SrThBr6, substitutional I impurity at the Br site (next to 2 Th) in a sheet, 1 out of 24
functional: r²SCAN
remark: doubtful
IP: 6.8 eV

orthorhombic HBiSe2O6 (#36), ultrathin sheet, number of layers: 3
functional: r2SCAN+D3(BJ)
remark: doubtful: the cell may not be fully relaxed
IP: 5.5 eV

AgAlO2 (Pna21), (100) surface, 8.0 Å film
functional: HSE06
IP: 6.2 eV

tetragonal SrTiN2(100) (#129), slab thickness = 5.8 Å
functional: r²SCAN
IP: 3.4 eV

triclinic LiC2HO2(010) (#2), slab thickness = 4.7 Å
functional: r²SCAN
IP: 6.5 eV

In4GaAs2Sb3 (I-4m2), (100) surface, 8.9 Å film
functional: HSE06
IP: 4.8 eV

monoclinic SrPO3F (strontium monofluorophosphate) (#14), (001) surface plane, slab thickness = 6.9 Å
functional: HSEsol
IP: 8.0 eV

monoclinic Sr6S5Se(010) (#12), slab thickness = 6.4 Å
functional: r²SCAN
IP: 3.8 eV

tetragonal K2NaSbO4(100) (#82), slab thickness = 12.2 Å
functional: r²SCAN
IP: 6.3 eV

In4S3Se3 (Pm), sheet, 1 layer
functional: rVV10
remark: doubtful
IP: 5.2 eV

PtSiS, (100) film, about 9 Å thick, with Te for the outermost S
functional: PBEsol
IP: 4.7 eV

WSTe, sheet
functional: HSE06
IP: 5.3 eV

Ca2GeS4 (Fddd), (001) surface, 11.3 Å film
functional: LDA
IP: 6.3 eV

Ga2Te5 (digallium pentatelluride), ultrathin sheet
functional: PBEsol
IP: 4.9 eV

Zn3SSeTe (Imm2), (100) surface, 4.0 Å film
functional: HSE06
IP: 5.7 eV

orthorhombic CaPb4S5(100) (#71), slab thickness = 8.3 Å
functional: LDA
IP: 4.7 eV

Mg2SeI2, substitutional S impurity at the Se site in a sheet, 1 out of 7
functional: PBEsol
IP: 6.1 eV

tetragonal LaAgF4(101) (#123), slab thickness = 13.2 Å
functional: HISS
IP: 8.2 eV

rhombohedral CdBr2 (cadmium bromide) (#166), ultrathin sheet, number of layers: 2
functional: HSE06+D3
IP: 8.1 eV

WMo2SSe5 (Cm), sheet, 2 layers
functional: TASK
remark: doubtful
IP: 5.5 eV

monoclinic Mg3WO6(001) (#14), slab thickness = 11.3 Å
functional: rev-vdW-DF2
IP: 6.0 eV

cubic Fr3FeF6(110) (#225), slab thickness = 10.1 Å
functional: PBEsol
IP: 4.9 eV

Ca2CdSb2 (Pnma), (110) surface, 7.7 Å film
functional: r²SCAN
IP: 4.0 eV

rhombohedral SrTiF6 (strontium hexafluorotitanate) (#166), (11-20) surface plane, slab thickness = 3.6 Å
functional: PBEsol
IP: 9.2 eV